compound & system & functional & remark & electric quadrupole coupling constant C_Q of the O-17 nucleus [MHz] & quadrupole asymmetry parameter η \\
\hline
InGaZnO$_{4}$ in the amorphous state & O atom (of a hydroxyl; neighbours Ga at 1.92 Å (which has 5 O), Zn at 1.98 Å (5 O); H at 0.983 Å; 0.98 Å from the defect) at interstitial H (charge -1; as a hydroxyl; nearest metals Ga at 2.4 Å, Ga at 2.4 Å, Zn at 2.6 Å, Zn at 3.1 Å and Zn at 3.1 Å) & r2SCAN & such values missed their lab check; a learned potential made the glass; metals trap two of the electrons, and in HSE06 such forms are almost never as stable as charge +1; includes a lasting rearrangement of the glass & -5.06 & 0.54 \\